DFT results

GeSiO4 (space group Cmmm), +0.8% biaxial strain in the (010) plane by WC → energy relative to the unstrained cell 2.494 meV/atom, mean in-plane stress, positive in tension 6.066 GPa
indium aluminum oxide InAlO2 (space group Pna2_1) by r2SCAN → hole mass (harmonic mean over directions) 0.407 m_e
Hf2Zr2Al3 (space group P6/mmm) by HSE06 → bulk modulus 115 GPa
intermetallic TaNbMn (space group Imma) by r2SCAN → volume 16 Å³ per atom
CuSiSO2 (space group Pmc2_1) by rVV10 (remark: doubtful) → lattice constant b 6.233 Å, lattice constant c 8.033 Å
scandium bismuth selenide ScBiSe3 (space group P2_1/m) by PBEsol → lowest optical phonon at the zone centre (negative if imaginary) 34.24 cm⁻¹
intermetallic NiIn4 (space group Pm-3m) by r2SCAN-L → density of states within about 0.2 eV of the Fermi level 0.567 states/eV per atom
In2Ga2AlP5 (space group Imm2) by MACE-MPA-0+D3(BJ) (machine-learned potential) → formation energy -0.3 eV per atom
cubic CaF2, -2.25% uniaxial strain along [111] by HSE12s → calculated smallest direct gap 10.24 eV [lab value: unstrained CaF2 (fluorite, Fm-3m): smallest direct gap = 11.7 eV (single crystal, Γ15-Γ1 interband transition, above exciton peak, reflection spectra)]
strontium sulfide SrS4 (space group C2/c) by PBEsol → formation energy -0.7 eV per atom
CoPt4Cd (space group P4/mmm) by r2SCAN → lattice constant a 2.787 Å, lattice constant c 11.70 Å, density 17.39 g/cm³, mean distance to the nearest neighbour 2.707 Å, mean distance from Cd to its 12 nearest neighbours 2.839 Å
Ca2SiO4 (space group C2/c) by PBEsol → energy relative to the Pnma structure 50.81 meV/atom
IrPd (space group P4/mmm) by PET-OMat-S (machine-learned potential) → shear modulus (Hill average) 117.4 GPa, Young's modulus (Hill average) 304.4 GPa, elastic constant C11 411.3 GPa, elastic constant C12 152.8 GPa, elastic constant C13 196.8 GPa, elastic constant C33 331.8 GPa
indium gallium aluminum phosphide In2GaAl3P6 (space group C222) by PBEsol → calculated band gap 1.5 eV
Rb2YSbTe4 (space group P2/m) by r2SCAN (remark: without LO-TO splitting) → highest zone-center phonon frequency 169 cm⁻¹
manganese indium boride Mn2InB2 (space group Cmmm) by mTASK → calculated band gap 0.0 eV
intermetallic Zr4CdGa (space group I422), -2% uniaxial strain along [110] by PBEsol → lowest optical phonon at the zone centre (negative if imaginary) 81.34 cm⁻¹
magnesium zinc oxide Mg3ZnO4 (space group P4/mmm), -1.5% uniaxial strain along [100] by B1WC → calculated smallest direct gap 5.109 eV
MgMn3SeTe3 (space group C2), on the lattice of MgMn3STe3 by HISS (remark: doubtful) → net magnetic moment 0.0 μB per atom
scandium indium aluminum nitride Sc2InAlN4 (space group Pm) by evGW@r2SCAN → calculated smallest direct gap 3.387 eV
intermetallic Cu5AuIn2 (space group I4/mmm), on the lattice of Pd5AuIn2 by HSE06 → density of states within about 0.2 eV of the Fermi level 0.250 states/eV per atom
Si5GeSn4 (space group R3m) by r2SCAN (remark: without LO-TO splitting) → highest zone-center phonon frequency 457 cm⁻¹
cinnabar (HgS) (space group P3221), +1.5% uniaxial strain along [0001], other dimensions held by LDA → calculated band gap 1.3 eV [lab value: unstrained HgS (cinnabar (alpha), P3121): band gap = 2.1 eV (direct)]
TiSe3 (space group P21/m) by HSE06+D3(BJ) → calculated band gap 0.5 eV